At the GGA-PBE level, 2H delafossite CuGaO2 shows a direction-averaged optical dielectric constant of 5.917 and a polarization-averaged long-wavelength refractive index of 2.432.